Formula; Symmetry; System; Method; Remark; Result; measured
LaB5C; P4mm; (110) surface, 8.8 Å film; PBE; -; surface energy per unit area 2.0 J/m²; -
alpha-NaFeO₂(11-20) surface; -; thickness t = 9.2 Å; r2SCAN; not the ground state; total magnetic moment per atom 1.1 μB per atom; -
InAlN2; P3m1; -; GW (G0W0@PBE); -; theoretical band-gap energy 1.7 eV; Al0.5In0.5N (alloy, wurtzite, P63mc): optical gap = 2.56 eV (film, sputtered on sapphire, degenerate n-type 10^20-10^21 cm-3, Burstein-Moss shifted)
HfGeTe4; Cmc21; (110) surface, 3.8 Å film; LDA; doubtful: it includes the strain energy of another functional's geometry; surface energy per unit area 0.5 J/m²; -
tetragonal La₄AgHgCu₂Sb₈; #121; -; LDA; doubtful: it includes the strain energy of another functional's geometry; E_form -0.7 eV per atom; -
trigonal HfSTe; #156; -; rev-vdW-DF2; -; E_form -1.4 eV per atom; -
GaSbTe3; -; sheet; RPBE; -; theoretical band-gap energy 0.0 eV; -
α-Sn(110) surface; -; H-terminated 6.9 Å slab; PBE; -; E_vac − E_CBM 3.8 eV; -
trigonal HfPt₂Se₃Te₃; #156; substitutional Sn on the Hf site, substituted fraction x = 1/4; PBE+D3(BJ); -; "cell parameter a 3.886 Å; lattice parameter c 16.15 Å; mean dopant-site bond length (CN = 6) 2.954 Å; lattice volume change on a per-atom basis 0.719 %"; -
rhombohedral LaAgO₂(11-20) surface; #166; thickness t = 7.7 Å; PBE; -; surface energy per unit area 0.6 J/m²; -
cubic Si₃C₅; #215; -; GFN1-xTB (tight binding); -; "Voigt–Reuss–Hill shear modulus 172.0 GPa; Hill Young's modulus EH 420.4 GPa; ΔE_mix vs. Fd-3m Si and Fd-3m C 367.8 meV/atom; Poisson's ratio (Voigt–Reuss–Hill average) 0.222; empirically estimated Vickers hardness 25.97 GPa; polycrystalline longitudinal elastic wave velocity vl 12.46 km/s"; -
orthorhombic TiTaAl₄; #38; neutral Al-site vacancy (site 3 of 4), 36-atom supercell, referenced to the pure elements; PBE; -; formation energy 1.9 eV; -
IrPd; R-3m; -; PBEsol; -; "cell parameter a 2.719 Å; lattice parameter c 13.32 Å; density 17.44 g/cc; mean NN distance 2.719 Å; shortest interatomic contact 2.719 Å"; -
GeBi2Te4; R3m; sheet, 1 layer; r²SCAN+rVV10; doubtful; E_vac − E_CBM 4.8 eV; -
cubic Cu₄ICl₃; #215; -; PBEsol; -; conduction-band effective mass 0.19 m_0; -
trigonal TiPtSe₂Te₂; #164; -; rev-vdW-DF2; -; "cell parameter a 3.823 Å; lattice parameter c 11.37 Å"; -
post-perovskite CaIrO₃; -; -; LDA; -; electronic DOS in a window of about ±0.4 eV centered on the Fermi energy 0.523 states/eV per atom; -
willemite-II Si₃N₄; -; substitutional O on the N site, substituted fraction x = 1/16; mBJ; -; "theoretical width of the largest electronic gap close to EF 4.672 eV; theoretical electronic gap between occupied and empty levels 0.000 eV"; undoped Si3N4 (amorphous): band gap = 5.0 eV (approximate value)
monoclinic Mg₄ZnCd₂O₇; #8; -; HSE03; doubtful: it includes the strain energy of another functional's geometry; formation energy referenced to the C2/m phases of Mg₄Zn₃O₇ and Mg₄Cd₃O₇ 18.48 meV/atom; -
trigonal CdHgS₂(11-20) surface; #156; thickness t = 6.2 Å; PBEsol; -; theoretical lowest direct bandgap 1.677 eV; -
CaSb₂; -; (010) film, ~9 Å thick, outermost Ca replaced by Mg; PBE; -; "mean NN distance 2.967 Å; thickness excluding van der Waals radii 6.718 Å; nearest-neighbour distance from a substitution site to the rest of the slab 2.921 Å"; -
Cu; Fm-3m; (001) surface, 8.9 Å film; PBE; -; E_vac − EF 4.5 eV; work function = 4.59 eV (fcc, single crystal, (001) face)
rhombohedral PdAu(11-20) surface; #166; thickness t = 9.9 Å; PBEsol; doubtful; electronic DOS in a window of about ±0.2 eV centered on the Fermi energy 0.813 states/eV per atom; -
orthorhombic NiSi(001) surface; #62; thickness t = 8.4 Å; PBE; -; electronic DOS in a window of about ±0.2 eV centered on the Fermi energy 0.528 states/eV per atom; -